Crystal, Space group, Functional, Remark, Result
LaYRhGe, Amm2, PET-MAD-S 1.6 (machine-learned potential), -, bulk modulus 73 GPa
RuIrAu2, I-4m2, SevenNet-0 (machine-learned potential), without LO-TO splitting, top optical phonon 141 cm-1